First-principles data

According to r2SCAN, Ag on Sn's site in Zn2SnO4 (P4122) has a QTAIM charge of the Ag atom with the defect in the +1 charge state of 1.49 e, a QTAIM charge of the Ag atom with the defect in the 0 charge state of 1.35 e, a QTAIM charge of the Ag atom with the defect in the -1 charge state of 1.18 e and a QTAIM charge of the Ag atom with the defect in the -2 charge state of 0.95 e.